We ran DFT-r2SCAN on OsCs3O4 (space group Pnma, no. 62) and found that its formation enthalpy is -1.50 eV atom⁻¹.
We ran DFT-r2SCAN on Zn3Ba2As2O2 (space group I4/mmm, no. 139) and found that its formation enthalpy is -1.47 eV atom⁻¹.
When Cu2SrO3 (space group Cmmm, no. 65) is calculated with r²SCAN+U, the formation enthalpy is -1.59 eV atom⁻¹.
When Rh6ZrGe4 (space group P-6m2, no. 187) is calculated with DFT-r2SCAN, the formation enthalpy is -0.67 eV atom⁻¹.
We ran DFT-r2SCAN on CaLiSb (space group Pnma, no. 62) and found that its formation enthalpy is -1.11 eV atom⁻¹.
We ran r²SCAN+rVV10 on Th3SiBi2 (space group Fddd, no. 70) and found that its formation enthalpy is -0.81 eV atom⁻¹.
When MgMnO3 (space group R-3) is calculated with r²SCAN+U, the formation enthalpy is -2.39 eV atom⁻¹.
When Mg3NiRh2 (space group Cmmm) is calculated with DFT-PBEsol, the formation enthalpy is -0.31 eV atom⁻¹.
We ran DFT-r2SCAN on BiRhBa (space group C2/m, no. 12) and found that its formation enthalpy is -0.69 eV atom⁻¹.
When Ni2Fe3 (space group R-3m, no. 166) is calculated with DFT-r2SCAN, the formation enthalpy is -0.01 eV atom⁻¹.
When Sn3GaSc2 (space group Amm2, no. 38) is calculated with DFT-r2SCAN, the formation enthalpy is -0.46 eV atom⁻¹.
When LiNbO3-type ZnPbO3 is calculated with DFT-r2SCAN, the formation enthalpy is -1.22 eV atom⁻¹.
We ran DFT-PBEsol on AlIn2N3 (space group Cmc21, no. 36) and found that its formation enthalpy is -0.48 eV atom⁻¹.
When GaSI (space group Pca21) is calculated with r²SCAN+rVV10, the formation enthalpy is -0.71 eV atom⁻¹.
We ran DFT-r2SCAN on Ga4Au3Ba (space group P4/mmm, no. 123) and found that its formation enthalpy is -0.49 eV atom⁻¹.
When Mn3Fe3Ga2 (space group P-4m2) is calculated with DFT-r2SCAN, the formation enthalpy is -0.10 eV atom⁻¹.